Computed values

EAM (force field) predicts that Ta4W2TiAl (space group P4/mmm) (1 + 1 superlattice) (remark: doubtful: it relaxed to a cell whose proportions differ from the given one's by over 8%) has a bulk modulus K of 171 GPa.
DFT (LDA) predicts that MgAl$_2$Se$_2$S$_2$ (space group C2, No. 5) (1/1 SL) has a calculated band gap of 2.7 eV.
MGGAC predicts that Sc3BiSeS (space group Pmmm) (1 + 1 superlattice) has a DOS within ~0.4 eV of E$_F$ of 0.517 states/eV per atom.
DFT-r2SCAN predicts that La$_2$MgPb (space group Fm$\bar{3}$m, No. 225) has a theoretical density of 6.712 g/cm^3, an average nearest-neighbor distance of 3.446 angstrom, a unit cell dimension a of 7.958 angstrom and an average distance from Mg to its 8 nearest neighbors of 3.446 angstrom.
DFT-PBEsol predicts that LaSCl (space group P4/nmm, No. 129) has a theoretical density of 5.009 g/cm^3, an average nearest-neighbor distance of 2.869 angstrom, a unit cell dimension a of 4.250 angstrom, a c-axis length of 7.578 angstrom and an average distance from La to its 9 nearest neighbors of 2.991 angstrom. In the lab, LaSCl (orthorhombic, α-CeSI type, Pbca) shows a density of 4.16 g/cm³ (X-ray density, X-ray powder diffraction).
DFT-r2SCAN gives CuAgO$_3$ (space group P2, No. 3) (2/2 SL) an average distance from Ag to its 4 nearest neighbors of 2.020 angstrom and an average distance from Cu to its 4 nearest neighbors of 1.852 angstrom.
DFT-r2SCAN predicts that Fe6SiGe (space group P-4m2) (2 + 2 superlattice) has a bulk modulus K of 172 GPa.
DFT-HSE06 predicts that CsKCAs2 (space group Cm) (1 + 1 superlattice) has a theoretical density of 2.938 g/cm^3, an average nearest-neighbor distance of 2.335 angstrom, a unit cell dimension a of 7.633 angstrom, a b-axis length of 7.279 angstrom, a c-axis length of 7.090 angstrom and an angle β between the conventional lattice vectors a and c of 106.7 deg.